DFT results

Compound; System; Method; Remark; Core-level Hf 4f7/2 binding energy (from the vacuum level of the adsorbate-free surface, calibrated to one measured line) [eV]
amorphous HfO2 with 6.7 OH per nm²; "surface Hf atom (bonded to 6 O, and to F of the adsorbate; 3.1 Å below the adsorbate-free surface's top heavy atom) beside intact adsorbed SiF4, coverage 0.84 per nm²"; HSE06 ΔSCF on r2SCAN+rVV10 geometries; "its lab check passed, but had no case like this; one small patch, and a learned potential made the glass; its calibration, in a metal, may not carry over; less sure for a transition metal in a compound"; 21.27
amorphous SiO₂ with a surface OH density of 4.1 nm⁻²; "Hf atom (in C7H11HfN; bonded to N and 5 C, and to 2 O of the surface) of the adsorbed product of the step O-H* + O-Hf(C5H5)(NMe2)2* → (O)2Hf(C5H5)(NMe2)* + HNMe2 (earlier: HfCp(NMe2)3 binds at O-H and loses NMe2 as HNMe2), surface coverage 0.69 nm⁻²"; PBEsol ΔSCF on r2SCAN+rVV10 geometries; "its lab check passed, but had no case like this; one small patch, and a learned potential made the glass; the surface is metastable, as it has a lower form; its calibration, in a metal, may not carry over; the product may have lower forms; less sure for a transition metal in a compound"; 22.12